Compound	System	Theory	Remark	⁷¹Ga quadrupole coupling constant (C_Q) [MHz]
indium gallium oxide (amorphous, 1 In per 5 Ga)	Ga atom (bonded to 4 O at 1.82 to 1.89 Å) (the 5th highest in coupling of 5 such), quenched, defect-free, sample ID 6	r²SCAN with semicore states	such values missed their lab check; a learned potential made the glass	-19.5